First-principles data

GeV2O4 (Fd-3m); r²SCAN+U; volume per atom 10.7 Å³/atom